DFT results

WNiSi in Pnma, (012) surface, no spin
functional: DFT-r2SCAN
surface energy: 2.45 J/m2

Sc6Ni2Ge in Immm, (111) surface, no spin
functional: DFT-r2SCAN
surface energy: 1.45 J/m2